Simulation summary

HSE06 run on BeCd₄Se₃Te₂ (Imm2), at 1 gigapascals finished: cell parameter a = 4.241 Å, unit-cell parameter b = 4.277 Å, c-axis lattice parameter = 31.02 Å, density = 5.611 g cm⁻³, average nearest-neighbor distance = 2.598 Å, min. Te–1NN distance = 2.483 Å
LDA (VWN) run on Co2PdPt5 (I4/mmm), +1.2% uniaxial strain along [001] finished: density of states within about 0.2 eV of the Fermi energy = 1.493 states/eV per atom, spin polarization near the Fermi level = -47.15 %, largest local spin magnetic moment μ_spin = 1.940 μB
DD-RSH-CAM run on zincblende zinc oxide finished: calculated direct gap E_g,dir = 3.760 eV; vs measured: band gap = 3.27 eV (zinc blende)
DD-PBE0 run on LuInGa₂N₄ (P3m1) finished: calculated direct gap E_g,dir = 1.993 eV